Computed values

gaseous Ga(GeH3)Cl2 (name: dichloro(germyl)gallium) was studied in ωB97M-V//ωB97X-D3(BJ), where its cation relaxation energy (E_relaxed − E_neutral geometry) equals -0.80 eV and its anion energy change on optimisation from the neutral molecule's geometry equals -1.18 eV.
Within ωB97M-V//ωB97X-D3(BJ), gaseous Se(OH)2 (name: dihydroxoselenium) is found to have a cation relaxation energy (E_relaxed − E_neutral geometry) of -0.38 eV.
gaseous ZrOBr (name: bromooxozirconium) was studied in ωB97M-V//ωB97X-D3(BJ), where its cation relaxation energy (E_relaxed − E_neutral geometry) equals -0.10 eV.
Within ωB97M-V//ωB97X-D3(BJ), gaseous BI2 (name: boron diiodide) is found to have a cation relaxation energy (E_relaxed − E_neutral geometry) of -1.12 eV and an anion energy change on optimisation from the neutral molecule's geometry of -0.85 eV.